First-principles data

a-Ta₂O₅ with a surface OH coverage of 4.7 per nm², tricarbonyl(trimethylenemethane)ruthenium adsorbed on a full inhibitor layer of (dimethylamino)trimethylsilane (bound by SiMe3(NMe2) + H* → SiC3H9* + C2H7N; 3.9 per nm²), 1.27 nm² cell, gas at 10 Pa
functional: transition-state theory on rev-vdW-DF2//r2SCAN+rVV10
remark: not checked against measurements; one patch of a glass that a learned potential made; the slab has a lower form; with estimated vibrations
base-10 logarithm of the equilibrium fractional coverage of the intact adsorbate at 250 °C, without reactions: -9.8

clean TiN(100), C atom (bonded to 3 H and Si; one of 3 alike) of intact adsorbed SiMe3Cl, coverage 0.86 per nm²
functional: RPBE ΔSCF on r2SCAN+rVV10 geometries
remark: its lab check passed, but had no case like this; at best metastable, as a reacted form is lower; the hole is probably overscreened in this small cell
binding energy of the C 1s photoemission line (zero at the Fermi level, calibrated using one measured line): 285.75 eV

CH₃C(CH)NH on Al/Ni-terminated NiAl(110)
functional: rev-vdW-DF2
adsorbate N–H bond length: 1.02 Å

(212) twin boundary in rutile TiO2
functional: DFT-r2SCAN
remark: not checked against measurements
single-crystal cleavage work parallel to the boundary planes: 2.96 J m⁻²

SnF₂(NH₂)⁺ formation from gaseous SnF₃(NH₂)⁺ by neutral loss of F
functional: ωB97M-V//ωB97X-D3(BJ)
remark: not checked against measurements; a structure keeps a stray imaginary mode
dissociation energy at 0 K: 2.93 eV

reaction Mo(PhEt)2* → Mo(cyclo[C(CHCH3)CHCHCHCHCH])(PhEt)* + H* on Mo(321), PhEt: ethylbenzene
functional: harmonic transition-state theory on rev-vdW-DF2
remark: this method missed its lab check on barriers; close to its periodic image, so may depend on the cell's size
log10 of the reverse rate coefficient in s⁻¹ per surface site at 300 °C, for unit coverages of the reacting species: 2.9

gas-phase proton-transfer reaction Ga(C₂H₅)₃ + HI → Ga(C₂H₅)₂I + C₂H₆
functional: PW6B95-D3(BJ)//ωB97X-D3(BJ)
enthalpy change from reactants to products at 298 K: -178.0 kJ mol⁻¹

amorphous InGaZnO4 of low density (5.24 g/cm³), O vacancy (charge +1; the missing O was bonded to 2 Ga and 1 Zn; nearest metals Ga at 1.8 Å, Zn at 2.1 Å, Ga at 2.7 Å, Zn at 3.1 Å and Zn at 3.6 Å)
functional: LAK on r2SCAN geometries
remark: not checked against measurements; a learned potential made the glass; this form is never the stable one in HSE06
RMS field spread σB of the whole In, Ga and H EPR hyperfine pattern about its center of gravity: 111.0 mT
standard deviation of the full EPR spectrum due to In, Ga and H hyperfine splittings excluding the largest-contributing nucleus: 8.2 mT
normalized participation ratio of the spin density (~170-atom cell): 0.028

H/Si(110) (H-capped everywhere but the reacting site), band of the bend of SiH bonded to Si (mixed with the bend of SiH bonded to three Si; one mode per cell) at the reacting site after the step SiH2Cl* → SiH* + HCl(g) (at two bonded surface atoms (Si-SiH2Cl and Si-H)), 1.3 nm² cell
functional: r2SCAN+rVV10
remark: the product may have lower forms
harmonic wavenumber: 627 1/cm
harmonic band position after H → D exchange: 465 1/cm

gas-phase reaction [In(NH2)]2 → 2 In(NH2)
functional: PBE0-D3(BJ)
remark: not checked against measurements
enthalpy change of dissociation at 298 K: 119.0 kJ mol⁻¹
reaction entropy change at 298 K, 1 bar: 165 J/(mol K)

2H-molybdenum disulfide, substitutional Br impurity at the S site (Br_S)
functional: DFT-HSE06
remark: a charge may not be stable; this method missed its lab check
E(-1/0) - E_VBM: 1.41 eV
E_CBM - E(-1/0): 0.04 eV

tetragonal tin monoxide, substitutional Nb impurity at the Sn site (Nb_Sn)
functional: DD-RSH-CAM
remark: this method missed its lab check
lowest stable charge state: 0.00 e